Q: What does transition-state theory on rev-vdW-DF2//r2SCAN+rVV10 give for the reaction HfCl4 → HfCl3* + Cl* at a full inhibitor layer of 1,2,4-triazole (bound by triazole + OH* → C2H2N3* + H2O; 4.2 per nm²), less one molecule per cell, on amorphous HfO2 film surface with an areal OH density of 6.7/nm² (surface cell area 1.19 nm², p = 10 Pa) (remark: not checked against measurements; an unconfirmed saddle; one patch of a glass that a learned potential made; with estimated vibrations)?
A: The Arrhenius parameter Ea for the rate constant from the adsorbed state at 250 °C is 1.15 eV, the log10 of the first-order rate constant for reaction of the adsorbed species, in s⁻¹, at 250 °C is 1.7, the log10 of the reverse rate constant in s⁻¹ at 250 °C is 2.8 and the log10 of the forward turnover frequency in s⁻¹ at 250 °C, neglecting the reverse reaction is 0.0.

Q: What does rev-vdW-DF2//r2SCAN+rVV10 give for MoO2Cl2 adsorbed on a full inhibitor layer of (dimethylamino)trimethylsilane (bound by SiMe3(NMe2) → SiC3H9* + C2H6N*; 1.2 per nm²), less one molecule per cell, on W(110)-(2×1)-O (0.5 ML, threefold hollow sites) (slab cell with a surface area of 1.70 nm²) (remark: not checked against measurements)?
A: The molecular adsorption energy, E(surface + molecule) − E(surface) − E(molecule) is -1.87 eV.

Task: estimate the rev-vdW-DF2//r2SCAN+rVV10 result for the reaction C8H10N* + H2 → PhNMe2 + H* at a full inhibitor layer of N,N-dimethylaniline (bound by PhNMe2 → C8H10N* + ½ H2; 1.9 per nm²) on bare Ru(0001) (1.57 nm² cell) (remark: r2SCAN+rVV10 missed its lab check on layers' densities and losses; a lower path may exist; the saddle may be that of another motion).
Answer: energy barrier with respect to the adsorbed state 0.47 eV, apparent activation energy relative to the separated reactants 0.37 eV and largest local barrier along the path, from an on-path minimum 0.90 eV

Task: estimate the transition-state theory on optB88-vdW//r2SCAN+rVV10 result for tris(cyclopentadienyl)lanthanum adsorbed on a full inhibitor layer of aniline (bound by aniline → C6H6N* + ½ H2; 4.5 per nm²), less one molecule per cell, on bare TiN(100) (1.78 nm² cell, gas at 10 Pa) (remark: not checked against measurements; with estimated vibrations).
Answer: log10 of the equilibrium fractional coverage by the intact molecule at 250 °C, ignoring reactions -2.9

Q: What does r2SCAN+rVV10 give for the reaction AlH3(NMe3) → AlH3* + NMe3* (AlH3(NMe3) = trihydrido(trimethylamine)aluminium) at a full inhibitor layer of aniline (bound by aniline → C6H6N* + ½ H2; 5.4 per nm²), less one molecule per cell, on clean Cu(111) surface (slab cell with a surface area of 1.48 nm²) (remark: includes a rearrangement of the surface)?
A: The Bader atomic charge of the Al atom taking part in the reaction, at the transition state is 2.38 e and the Bader atomic charge of the N atom taking part in the reaction, at the transition state is -1.12 e.

Task: estimate the transition-state theory on r2SCAN+rVV10 result for the reaction O-[C10H23Si]* + MoO2Cl2 → O-MoOCl2(O[C10H23Si])* at a full inhibitor layer of (dimethylamino)dimethyl(octyl)silane (bound by SiMe2(nOct)(NMe2) + H* → SiC10H23* + C2H7N; 2.8 per nm²) on amorphous SiO2 film surface with an areal OH density of 4.1/nm² (surface cell area 1.45 nm², p = 10 Pa) (remark: not checked against measurements; an unconfirmed saddle; one patch of a glass that a learned potential made; the slab has a lower form; with estimated vibrations).
Answer: log10 of the pre-exponential factor for the reaction from the adsorbed state in s⁻¹ at 400 °C 12.4 and log10 of the first-order rate constant for reaction of the adsorbed species, in s⁻¹, at 400 °C -3.1